lithium zinc thiophosphate [No. 82] / PBEsol / formation enthalpy: -0.69 eV per atom
BiS3Sb [No. 11] / PET-OMAD-S+D3(BJ) (machine-learned potential) / formation enthalpy: -0.44 eV per atom